Simulation summary

[DD-r2SCAN] m-HfO2, point defect B_i, overall spin moment 1 μB when the defect charge is -2, 0 μB when it is -3, metastable arrangement when it is -2 (remark: one charge is never the lowest (negative U); the host also self-traps holes; such values missed their lab check): vertical emission energy if radiative (hole capture at charge -3) = 4.09 eV, vertical photoionization energy (hole release from charge -2) = 5.97 eV
[HSE] α-quartz SiO2, point defect Br_O, overall spin moment 1 μB when the defect charge is 0, 0 μB when it is -1 (remark: such energies were too low in their lab check): vertical emission energy if radiative (electron capture at charge 0) = 0.27 eV, vertical photoionization energy (electron release from charge -1) = 4.72 eV, vertical emission energy if radiative (hole capture at charge -1) = 3.10 eV, vertical photoionization energy (hole release from charge 0) = 7.56 eV
[HSE] Si, point defect Tl_Si, overall spin moment 1 μB when the defect charge is 0, 0 μB when it is -1 (remark: such energies were too low in their lab check): vertical emission energy if radiative (electron capture at charge 0) = 0.81 eV, vertical photoionization energy (hole release from charge 0) = 0.33 eV
[r²SCAN] wurtzite GaN (space group P63mc), Ca on Ga's site next to a vacancy of N, net spin 1 μB at charge +1 and 0 μB at charge 0 (remark: such energies were too low in their lab check): vertical emission energy if radiative (electron capture at charge +1) = 1.07 eV, vertical photoionization energy (hole release from charge +1) = 1.29 eV
[DD-r2SCAN] 4H-SiC, point defect Cu_Si, hexagonal Si site, spin moment 3 μB in charge state 0 and 2 μB in charge state -1 (remark: such values missed their lab check): vertical emission energy if radiative (electron capture at charge 0) = 1.83 eV, vertical photoionization energy (electron release from charge -1) = 2.38 eV, vertical emission energy if radiative (hole capture at charge -1) = 1.12 eV, vertical photoionization energy (hole release from charge 0) = 1.67 eV
[HISS] β-Si3N4, point defect Ti_i, overall spin moment 2 μB when the defect charge is 0, 1 μB when it is -1, metastable arrangement when it is 0 (remark: one charge is never the lowest (negative U); such values missed their lab check): vertical emission energy if radiative (electron capture at charge 0) = 1.38 eV, vertical photoionization energy (electron release from charge -1) = 3.21 eV, vertical emission energy if radiative (hole capture at charge -1) = 3.42 eV, vertical photoionization energy (hole release from charge 0) = 5.25 eV